crystal & case & theory & remark & wave number (harmonic) [1/cm] & harmonic vibrational frequency upon H-to-D isotopic substitution [1/cm] \\
\hline
α-cristobalite SiO₂(101) surface with 4.9 single silanol groups per nm² & band of the Ti-O stretch of O bonded to Hf and Ti (one mode per cell) at the reacting site after the step Hf-O-H* + Ti(OMe)4 → Hf-O-Ti(OMe)3* + MeOH (earlier: HfCl4 binds at O-H and loses Cl as HCl, then H2O replaces the grafted group's Cl with OH, releasing HCl (three times)), 1.6 nm² supercell & r2SCAN+rVV10 & such values missed their lab check in r2SCAN+rVV10; the product may have lower forms; less sure, as it couples to atoms that were held & 779 & 779 \\